| Formula | Space group | Functional | Result |
|---|---|---|---|
| AlAu4Sr2Zn3 | #115 | r²SCAN | Sr-4d N(EF) per eV per Sr atom 0.54; Au-5d N(EF) per eV per Au atom 0.062; Zn-3d N(EF) per eV per Zn atom 0.006; Al-3p N(EF) per eV per Al atom 0.72 |
| Zr5In2C3 | R-3m | r²SCAN | Zr-4d N(EF) per eV per Zr atom 0.37; In-5s N(EF) per eV per In atom 0.033; In-5p N(EF) per eV per In atom 0.15; C-2p N(EF) per eV per C atom 0.040 |
| Ti6Al2C | Fm-3m | r²SCAN | Ti-3d N(EF) per eV per Ti atom 1.47; Al-3p N(EF) per eV per Al atom 0.30; C-2p N(EF) per eV per C atom 0.26 |
| AlAuNi2 | #123 | r²SCAN | Ni-3d N(EF) per eV per Ni atom 0.38; Au-5d N(EF) per eV per Au atom 0.053; Al-3p N(EF) per eV per Al atom 0.12 |